- cubic AlAs, (110) face, film 6.0 angstroms in thickness: RPBE valence band maximum below the vacuum level 5.27 eV; vs experimental value: AlAs (F-43m): ionisation energy 6 eV
- RbZnBr3 [P63/mmc], (10-10) surface, 12.7 Å film: GGA-PBEsol valence band maximum below the vacuum level 5.64 eV
- GaAl2P3 [P3m1], (11-20) surface, 9.7 Å film: revPBE valence band maximum below the vacuum level 5.44 eV
- Sn2GeSi [P3m1], (11-20) face, 8.6 Å film with H-terminated surfaces: GGA-PBEsol valence band maximum below the vacuum level 4.57 eV
- Sc2S2Se [I-4m2], (100) face, film 7.6 angstroms in thickness: r²SCAN valence band maximum below the vacuum level 6.05 eV
- zircon ThGeO4, (110) face, film 12.8 angstroms in thickness: GGA-PBEsol valence band maximum below the vacuum level 7.09 eV
- C [Fd-3m], (111) face, 12.3 Å film with H-terminated surfaces: DFT-LDA valence band maximum below the vacuum level 3.77 eV
- pyrite-type OsS2, (001) face, film 8.5 angstroms in thickness: GGA-PBE valence band maximum below the vacuum level 4.85 eV
- 2H-SiGe, (11-20) face, 3.9 Å film with H-terminated surfaces: rev-vdW-DF2 valence band maximum below the vacuum level 5.67 eV
- α-PbF2, (001) face, film 11.5 angstroms in thickness: DFT-LDA valence band maximum below the vacuum level 6.45 eV
- AgTcO4 [I41/a], (001) face, film 11.1 angstroms in thickness: r²SCAN valence band maximum below the vacuum level 6.97 eV
- InGa2As2Sb [P3m1], (11-20) face, film 4.2 angstroms in thickness: GGA-PBEsol valence band maximum below the vacuum level 5.08 eV
- WTe2, two-dimensional (2D) nanosheet: GGA-PBEsol valence band maximum below the vacuum level 4.76 eV
- Pb3SnO4 [Pm], two-dimensional (2D) nanosheet, number of layers: 2: HSE (remark: doubtful) valence band maximum below the vacuum level 5.53 eV
- Ga3AlP2As2 [Cm], (010) face, film 9.8 angstroms in thickness: HSE06@PBE valence band maximum below the vacuum level 5.60 eV
- ZnSiN2 [R-3m], (11-20) surface, 5.6 Å film: GGA-PBEsol valence band maximum below the vacuum level 5.35 eV
- SiGe5 [I-4m2], (100) surface, 6.0 Å film, hydrogen-capped: DFT-LDA valence band maximum below the vacuum level 4.30 eV
- ilmenite NaSbO3 [R-3], (10-11) surface, 4.5 Å film: PBE+D3(BJ) valence band maximum below the vacuum level 6.42 eV
- Zn2STe [P3m1], (11-20) face, film 8.1 angstroms in thickness: DFT-LDA valence band maximum below the vacuum level 5.57 eV
- CaCdCl4 [C2/m], two-dimensional (2D) nanosheet, number of layers: 2: PBEsol+D3(BJ) valence band maximum below the vacuum level 8.01 eV
- GeSc2Te4 [I-4m2], (100) face, film 8.7 angstroms in thickness: GGA-PBE valence band maximum below the vacuum level 4.63 eV
- wurtzite ZnS, (11-20) face, film 7.7 angstroms in thickness: r²SCAN valence band maximum below the vacuum level 6.47 eV; vs experimental value: ZnS (phase not stated): ionisation energy 7.5 eV (photothreshold)
- 1T-SnSe2, two-dimensional (2D) nanosheet, number of layers: 2: r2SCAN+rVV10 valence band maximum below the vacuum level 6.27 eV
- Pb2SnS3 [P21/m], (010) face, film 6.3 angstroms in thickness: HSE06@PBE valence band maximum below the vacuum level 4.66 eV